First-principles data

compound & space group & system & functional & result \\
\hline
Cu3Ta7O19 & P63/m & - & DD-RSH-CAM with spin-orbit coupling & calculated excess of the least direct gap over the band gap by DD-RSH-CAM 0.19 eV \\
Ti6CN & P-31c & - & linear response in LDA & largest Stoner factor 0.51 \\
Tl24Hg7SnBr40 & I-4m2 & - & HSEsol & calculated band gap with spin-orbit coupling 2.22 eV; density 6.97 g/cm³; energy above competing phases 29 meV/atom \\
Pb8PdSn7Te16 (021) surface & Cm & - & DFT-r2SCAN & surface energy 0.19 J/m² \\
Mg4TcIn8Sn3As16 & I-4m2 & - & r²SCAN+rVV10 & net moment 0.00 μB per atom \\
Ni2GaO2(BO3) ludwigite & - & - & r²SCAN+U & shear modulus 87 GPa; Young's modulus 227 GPa \\
Sc3Hf5N8 & R-3m & single lead impurity atom & DFT-r2SCAN & heat of solution of Pb 5.15 eV; heat of solution of Pb at saturation 5.15 eV; change of volume by one atom of Pb 12.3 Å³ \\
Li8Hg (110) surface & I4/mmm & - & DFT-r2SCAN & work function 3.14 eV \\